Simulation summary

At the r²SCAN with HSE06 band edges level, a Va(O) center in tetragonal TiBaO₃ (site 1b at 0.5 0.5 0.04, in the growth that favours it most) (remark: further charges may be stable; By its imaginary polar vibration the perfect crystal would distort at 0 K, and these numbers are for the undistorted form) shows a formation energy with Fermi level at valence band top (charge +2) of -6.02 eV and a formation energy with Fermi level at valence band top (charge +1) of -2.92 eV.
At the r²SCAN with HSE06 band edges level, a Ti(Bi) center in sillenite TiBi₁₂O₂₀ (remark: further charges may be stable) shows an emission width at 300 K (hole capture at charge 0) of 0.65 eV.
According to r²SCAN+U, FeSnP₂O₈(10-1) surface [P2₁/m] (terminated by 2 O over SnO) has a surface energy of 0.69 J/m2.
According to hybrid DFT (HSE06), a random alloy of Bi1.875As0.125S3 [Pnma] has a gaps to the conduction edge at other points (near k = (0, 0.26, 0)) of 2.15 eV and a gaps to the conduction edge at other points (zone-boundary point k = (0.5, 0, 0.5)) of 2.26 eV.
According to r²SCAN with HSE06 band edges, a F(O) center in YLa₃O₆ [R-3] (site 18f at 0.03 0.21 0.41, in the growth that favours it most) has a formation energy with Fermi level at valence band top (charge +1) of -3.95 eV, a formation energy with Fermi level at valence band top (charge 0) of 1.00 eV and a formation energy with Fermi level at valence band top (charge -1) of 6.12 eV.
According to DFT (r2SCAN), the (0001) surface of TiMoC2 [R-3m] (ending in half a plane of Ti over C) has a tensile surface stress averaged over directions of 0.4 N/m.
According to r²SCAN+U, a random alloy of CaV0.875Sn0.125O3 [Pnma] has a mean nearest neighbour distances (V–O) of 1.94 Å and a mean nearest neighbour distances (Sn–O) of 2.03 Å.
According to DFT (r2SCAN), the (011) surface of CuAu2F8 [P21/c] (ending in F over F, Au and F, from the bulk band edges) has an electron affinity of 7.35 eV.
According to r²SCAN+U, the (102) surface of Zn2Fe(PO4)2·4H2O [P21/c] (ending in O over H) has a moment within spheres of topmost atoms (Fe) of 3.40 μB.
At the r²SCAN with HSE06 band edges level, an O(As) center in chalcopyrite SnBeAs₂ [I-42d] shows a zero phonon line (hole capture at charge -2) of 0.98 eV, a relaxation energy (hole capture at charge -2) of 0.13 eV, a mean phonon energy (hole capture at charge -2) of 28 meV, a lower bound on the Huang Rhys factor (hole capture at charge -2) of 4.7, a classical barrier to nonradiative capture (hole capture at charge -2) of 1.37 eV and an emission peak if radiative (hole capture at charge -2) of 0.85 eV.
According to DFT (r2SCAN), the (0001) surface of Mn3Nb(PO4)6 [R3] (ending in Mn over 3 O, 3 O, 3 P, 3 O and Nb) has a work function of 7.32 eV.
At the r²SCAN with HSE06 band edges level, a F(S) center in Ag₅KS₃ [P-62c] (site 6h at 0.09 0.87 0.25) shows a transition level above valence band (+1/0) of 1.18 eV and a transition level below conduction band (+1/0) of 0.03 eV.
According to r²SCAN+rVV10, Eu3Bi2S4F4 [I4/mmm] has a volume of 20.1 Å³/atom.
According to r²SCAN with HSE06 band edges, a Pt(Ca) center in SnPtCa₂O₆ [P2₁/c] (remark: further charges may be stable) has a unpaired electrons (charge +2) of 0.00, a unpaired electrons (charge +1) of 1 and a unpaired electrons (charge 0) of 0.00.
According to hybrid DFT (HSE06), Ca₂SrO₃(10-12) surface [P-3m1] (terminated by Ca2SrO3 over Ca2SrO3, from the bulk band edges) has an electron affinity of -0.23 eV.
At the hybrid DFT (HSE06) level, a nearest-neighbor B(Ga)–Hᵢ pair in GaN shows a net spin moment (charge +1) of 0 μB.
At the r²SCAN+rVV10 with HSE06 band edges level, a Va(Ge) center in Ge₄Se₉ [Pca2₁] (site 4a at 0.17 0.81 0.92, in the growth that favours it most) (remark: further charges may be stable) shows a formation energy with Fermi level in mid gap of 1.25 eV.
According to DFT (r2SCAN), Hᵢ migration in tetragonal ZrO₂ (q = +1) (remark: this method missed its lab check) has a migration barrier (in all three dimensions) of 0.36 eV.
At the r²SCAN+U level, a random substitutional alloy of YTi₀.₅Fe₀.₅O₃ [Pnma] shows a mean nearest neighbour distances (Ti–O) of 1.98 Å and a mean nearest neighbour distances (Fe–O) of 2.12 Å.
At the r²SCAN+rVV10 with HSE06 band edges level, Li on Ca's site in CaAgBi [P63mc] shows a transition level above valence band (0/-1) of 0.00 eV and a transition level below conduction band (0/-1) of 0.12 eV.
At the r²SCAN+rVV10 level, Ba₅As₄(100) surface [Cmce] (terminated by As over 2 Ba, from the bulk band edges) shows an electron affinity of 3.42 eV.
According to DFT (r2SCAN), a neutral Ni vacancy in NiNb3S6 [P6322] (Ni-rich) has a unrelaxed formation energy of 1.03 eV and a change of net moment of 1.7 μB.
In the lab, Y2O3 (Ia-3) shows an electron affinity of 1.84 eV. At the hybrid DFT (HSE06) level, monoclinic Y₂O₃(100) surface (terminated by O over Y, from the bulk band edges) shows an electron affinity of 0.63 eV.
According to hybrid DFT (HSE06), a Va(S) center in HfS₂ [R-3m] (remark: further charges may be stable) has a transition level above valence band (+2/+1) of 1.70 eV, a transition level below conduction band (+2/+1) of 0.08 eV, a transition level above valence band (+1/0) of 1.76 eV and a transition level below conduction band (+1/0) of 0.02 eV.